Calculated properties

According to vdW-DF2, C10O10Re2 (space group C2/c) has a computed lowest direct band-gap energy E_dir of 2.814 eV.
According to PET-OMat-S (machine-learned potential), Zn2Si2As3P (space group C2) has an E_f of -0.2 eV atom⁻¹.
At the r2SCAN level, InZnY2 (space group P4/mmm) shows a unit cell dimension a of 3.636 Å, a cell parameter along the c axis of 7.410 Å, a density of 6.067 g/cm^3, an average nearest-neighbor distance ⟨dNN⟩ of 3.132 Å and a closest interatomic contact involving indium of 3.249 Å.
At the PET-OMat-S (machine-learned potential) level, TiMoNiAl5 (space group Pmm2) shows a G_VRH of 82.12 GPa, an E_Hill of 202.3 GPa, a Poisson's ratio (Voigt–Reuss–Hill average) of 0.232, a vL (polycrystal) of 7.049 km s⁻¹, a vt (polycrystal) of 4.165 km s⁻¹ and a Debye temperature from elastic wave velocities of 559.6 K.
According to PET-OMat-S (machine-learned potential), La5Ag2Sn (space group I4/mcm) (remark: without LO-TO splitting) has a highest Γ-point phonon frequency of 108 1/cm.
At the PBEsol level, Ba4Sr6PdRh (space group Pmmm) shows an E_f of -0.1 eV atom⁻¹.
At the TM level, wurtzite InAs (+2.25% shear, axes [0001] and [1-100]) shows an E(ε) − E(0) of 0.839 meV atom⁻¹ and a shear stress component of 0.402 GPa.
At the HSE06+D3(BJ) level, C12H12CrO6 (space group R3) (under 0.5 GPa) (remark: without LO-TO splitting) shows a highest Γ-point phonon frequency of 3389 1/cm.
At the PBEsol level, ZnMg4S4Se (space group R3m) shows an electron band mass of 0.20 m₀.
At the r2SCAN+D3(BJ) level, HfSnSe4 (space group P-1) (P-1 order with 50% unlike pairs) shows a density of 6.448 g/cm^3, an average nearest-neighbor distance ⟨dNN⟩ of 2.664 Å, a unit cell dimension a of 8.584 Å, a lattice constant b of 8.612 Å and a cell parameter along the c axis of 10.01 Å.
According to BEEF-vdW, Ir6NbHf2Sc3 (space group Cmmm) has a volume of 17 A^3/atom.
According to HSE06, a sheet of CrSbS4 (remark: not the ground state) has a computed VBM–CBM gap of 0.0 eV.